Simulation summary

* amorphous TiO2 surface bearing 4.1 OH groups per nm², reaction O-H* + MoO2Cl2 → O-MoO2Cl* + HCl at a full inhibitor layer of butylphosphonic acid (bound by BuPO3H2 + OH* → PC4H10O3* + H2O; 3.4 per nm²), simulation cell cross-section 1.46 nm²: HSE06-D3(BJ)//r2SCAN+rVV10 (remark: not checked against measurements; one patch of a glass that a learned potential made; the separated products may be too high) reaction energy (from the separated reactants to the separated products) 1.69 eV
* reaction cyclo[CCCHCHCH]* → CHCHCHCC* on Ni/Si-terminated NiSi(111) precovered with 13.0 Si per nm², cell cross-section 1.16 nm^2: RPBE//rev-vdW-DF2 (remark: not checked against measurements) reaction energy (each species adsorbed separately) 1.18 eV
* amorphous SiO2 surface bearing 4.1 OH groups per nm², reaction [C2H2N3]* + Hf(NMe2)4 → NMe2* + [C2H2N3]Hf(NMe2)3 (Hf(NMe2)4 = tetrakis(dimethylamido)hafnium) at a full inhibitor layer of 1,2,4-triazole (bound by triazole + OH* → C2H2N3* + H2O; 3.4 per nm²), simulation cell cross-section 1.45 nm²: r2SCAN+rVV10 (remark: not checked against measurements; one patch of a glass that a learned potential made; the slab has a lower form) reaction energy (from the separated reactants to the adsorbed products) -1.76 eV, reaction energy (from the separated reactants to the separated products) -0.79 eV
* MoCl* → Mo* + Cl* on Mo(111): optB88-vdW//rev-vdW-DF2 (remark: this method puts whole depositions too far uphill) reaction energy (each species adsorbed separately) 0.14 eV
* surface reaction SiOC(CH3)(CHC(CH3)(O))(ads) → acac(ads) + Si(ads) on Ru(10-11), acac: acetylacetonate: RPBE//rev-vdW-DF2 (remark: not checked against measurements) reaction energy (each species adsorbed separately) -0.30 eV
* AlH2(N(CH3)3)* → AlH(N(CH3)3)* + H* on W(110): rev-vdW-DF2 (remark: this method puts whole depositions too far uphill) reaction energy (each species adsorbed separately) -0.17 eV
* TiH(NH)F(ads) → TiH(NH)(ads) + F(ads) on TiN(100) with mixed N/Ti termination: rev-vdW-DF2 (remark: this method puts whole depositions too far uphill) reaction energy (each species adsorbed separately) 1.28 eV
* CH3C(ads) → CH2C(ads) + H(ads) on the Rh(111) surface: r2SCAN+rVV10//rev-vdW-DF2 (remark: not checked against measurements; the slab's lower magnetic state isn't used) reaction energy (each species adsorbed separately) 0.14 eV
* the reaction Ru(dmbd)* → Ru(CH3C(CH2)C(CH2)CH2)* + H* on Al-terminated RuAl(100), dmbd: 2,3-dimethylbutadiene: rev-vdW-DF2 (remark: this method puts whole depositions too far uphill) reaction energy (each species adsorbed separately) 0.44 eV
* Si52N56H16 model of Si-rich a-SiN:H with 13% hydrogen content, reaction Si-N + HF → Si-F + H-N of one molecule with one Si-N bond, one scissile bond of 1.75 Å, chosen for a low-energy TS, Si under attack linked to 3 N and 1 Si, leaving-group N linked to 3 Si at 113° and 116° to the scissile bond: r2SCAN on r2SCAN+rVV10 geometries (remark: the same calculation in r2SCAN+rVV10 missed its lab check on reaction energies; the glass is a bond-switching model; the attacked bond doesn't fully break) reaction energy (from the free gas and the empty glass, negative if favourable) -0.72 eV
* SiH3SiH2SiH2(ads) → SiH3SiH2(ads) + SiH2(ads) on C49-TiSi2(021) (Si termination, a < c < b): RPBE//rev-vdW-DF2 (remark: not checked against measurements) reaction energy (each species adsorbed separately) -0.27 eV
* CH3N(C)CH2CH2N(CH2)CH3(ads) → CH3N(C)CH2CH2N(CH)CH3(ads) + H(ads) on CoAl(110) with mixed Al/Co termination: r2SCAN+rVV10//rev-vdW-DF2 (remark: not checked against measurements; the slab's lower magnetic state isn't used) reaction energy (each species adsorbed separately) -0.35 eV
* dimer-reconstructed Si(100)-(2×1) surface with each dimer atom capped by one Cl, etch step (*Si)2(*SiCl)Si• + Br2(g) → (*Si)2(*SiCl)SiBr + Br(g) (the dangling bond taking Br from Br2), 1.18 nm^2 surface supercell: HSE06-D3(BJ)//r2SCAN+rVV10 (remark: not checked against measurements; without the halogen atom's spin-orbit coupling) reaction energy (from the separated reactants to the separated products) -1.44 eV, reaction energy (from the separated reactants to the adsorbed products, before desorption) -1.75 eV
* amorphous HfO2 surface bearing 6.7 OH groups per nm², reaction O-H* + HfCp(NMe2)3 → O-Hf(C5H5)(NMe2)2* + HNMe2 (HfCp(NMe2)3 = (cyclopentadienyl)tris(dimethylamido)hafnium) at a full inhibitor layer of butanoic acid (bound by nPrCOOH + OH* → C4H7O2* + H2O; 5.0 per nm²), less one molecule per cell,, simulation cell cross-section 1.19 nm²: r2SCAN+rVV10 (remark: not checked against measurements; a surface atom is drawn up, over an unknown barrier; one patch of a glass that a learned potential made) reaction energy (from the separated reactants to the adsorbed products) -0.08 eV, reaction energy (from the separated reactants to the separated products) -0.02 eV
* the reaction Al(CH3)2BrCl* → Al(CH3)2Br* + Cl* on Al/Sc-terminated Al3Sc(111): rev-vdW-DF2 (remark: this method puts whole depositions too far uphill) reaction energy (each species adsorbed separately) -0.33 eV
* otherwise adsorbate-free Si(001)-(2×1) capped by one monolayer of Ge, reaction SiCl3* → SiCl2* + Cl* (decomposition of an adsorbed fragment; the group's Cl moves to a surface Ge atom that is two bonds from its site, and its Si atom bonds to a surface Ge atom that is two bonds from its site) at the two atoms of one dimer (Ge-SiCl3 and Ge-Cl), periodic surface cell, 2.36 nm²: RPBE//r2SCAN+rVV10 (remark: not checked against measurements; a state with two lone dangling bonds may have a lower, spin-polarized form) reaction energy 0.56 eV
* the reaction Ru(acac)2* + H* → Ru(acac)* + Hacac* on Ru/Si-terminated CsCl-type RuSi(110), Hacac: acetylacetone (enol), acac: acetylacetonate: r2SCAN+rVV10//rev-vdW-DF2 (remark: this method puts whole depositions too far uphill) reaction energy (each species adsorbed separately) 0.71 eV
* the reaction MoH2* + H* → MoH* + H2* on Si-terminated tetragonal MoSi2(112): r2SCAN+rVV10//rev-vdW-DF2 (remark: this method puts whole depositions too far uphill) reaction energy (each species adsorbed separately) 1.11 eV
* hydroxylated m-ZrO2(-111) with 4.5 bridging OH/nm², reaction O-H* + MoCl5 → O-MoCl4* + HCl at a full inhibitor layer of (dimethylamino)trimethylsilane (bound by SiMe3(NMe2) + H* → SiC3H9* + C2H7N; 3.0 per nm²), simulation cell cross-section 1.33 nm²: r2SCAN+rVV10 (remark: not checked against measurements; a surface atom is drawn up, over an unknown barrier; other bonds change too) reaction energy (from the separated reactants to the separated products) -0.22 eV
* hydrogen-free silicon oxycarbide glass with 9 atomic percent carbon (simulated as Si42C10O64), reaction Si-O + HF → Si-F + H-O of one molecule with one Si-O bond, attack at the Si of one SiO4 unit, 1.63 Å bond taken as typical, leaving O shared by 2 Si with a bridging angle of 134°: PBE0-D3(BJ) on r2SCAN+rVV10 geometries (remark: the same calculation in r2SCAN+rVV10 missed its lab check on reaction energies; the glass is a bond-switching model; the attacked bond doesn't fully break) reaction energy (from the free gas and the empty glass, negative if favourable) 0.28 eV
* reaction Al(EtCp)I2* → AlI2* + (EtCp)* on Al/Ir-terminated IrAl(110): optB88-vdW//rev-vdW-DF2 (remark: this method puts whole depositions too far uphill) reaction energy (each species adsorbed separately) 0.10 eV
* elementary step CH2CCH* → CHCCH* + H* on the Si-terminated (011) surface of PtSi (axes b < a < c): RPBE//rev-vdW-DF2 (remark: not checked against measurements) reaction energy (each species adsorbed separately) -0.38 eV
* amorphous Si40O40N18C10H14 cell representing SiOCN with 11 at.% H, reaction Si-O + H2O → Si-OH + H-O of one molecule with one Si-O bond, single site chosen for a low-energy transition state: bond length 1.65 Å, Si under attack with 2 O and 2 N neighbors, departing O with 2 Si neighbors and a bond angle of 134°: PBE0-D3(BJ) on r2SCAN+rVV10 geometries (remark: the same calculation in r2SCAN+rVV10 missed its lab check on reaction energies; the glass is a bond-switching model) reaction energy (from the free gas and the empty glass, negative if favourable) -0.83 eV
* hydroxylated α-Al2O3(0001), with 15.3 bridging OH per nm², reaction O-H* + O-AlMeCl* → (O)2AlCl* + CH4 (later ligand exchange; following O-H* + AlMe2Cl → O-AlMeCl* + CH4; the grafted Al is bonded to one O and two OH of the surface), 1.37 nm² cell: RPBE//r2SCAN+rVV10 (remark: not checked against measurements) reaction energy (to the separated products) -1.70 eV, reaction energy (to the adsorbed products, before desorption) -1.64 eV, desorption energy of the gaseous product -0.07 eV
* amorphous MoO3 with 4.1 OH/nm² (model of the native oxide on Mo), reaction Ru(dmbd)(CO)3 → C9H9O3Ru* + H* (by C-H scission; Ru(dmbd)(CO)3 = tricarbonyl(2,3-dimethylbutadiene)ruthenium), simulation cell cross-section 1.46 nm²: optB88-vdW//r2SCAN+rVV10 (remark: not checked against measurements; one patch of a glass that a learned potential made) reaction energy (from the separated reactants to the adsorbed products) -0.77 eV
* the reaction CHC(CF2)O* → CHC(CF)O* + F* on Cu(111): r2SCAN+rVV10//rev-vdW-DF2 (remark: not checked against measurements) reaction energy (each species adsorbed separately) -0.27 eV
* CCCC* → CCC* + C* step on the tetragonal WSi2(112) surface with Si termination: r2SCAN+rVV10//rev-vdW-DF2 (remark: not checked against measurements; the surface itself rearranges) reaction energy (each species adsorbed separately) 0.12 eV
* OH-containing amorphous SiO2 (OH/Si molar ratio 1/6, cell composition Si36O75H6), reaction Si-OH + H2O → Si-OH + H2O of one molecule with one Si-OH bond, lowest obtained in a survey of bonds of the same type: r2SCAN+rVV10 (remark: this method missed its lab check on reaction energies; the glass is a bond-switching model; an exchange, so it measures only a rearrangement of the glass) reaction energy (from the free gas and the empty glass, with the by-product removed to the gas, negative if favourable) -0.05 eV
* the reaction SiClCH2CHCH2* → CH2CHCH2* + SiCl* on Si-terminated CoSi2(111): rev-vdW-DF2 (remark: not checked against measurements) reaction energy (each species adsorbed separately) 0.07 eV
* Al(111) surface, no adsorbates or surface termination groups, reaction RuO4 → RuO3* + O* (dissociative adsorption), periodic surface cell, 1.10 nm²: rev-vdW-DF2//r2SCAN+rVV10 (remark: not checked against measurements; other bonds change too) reaction energy (from the separated reactants to the product) -10.23 eV
* CH3CH(CH3)NC(ads) → CH3CH(CH2)NC(ads) + H(ads) on the Ni(111) surface: optB88-vdW//rev-vdW-DF2 (remark: not checked against measurements) reaction energy (each species adsorbed separately) 0.44 eV
* bond scission in Mo(NH3)I* to give MoI* and NH3* on a β-Mo2N(001) slab terminated by Mo and N atoms: r2SCAN+rVV10//rev-vdW-DF2 (remark: this method puts whole depositions too far uphill; the program warned about an electronic state) reaction energy (each species adsorbed separately) 0.08 eV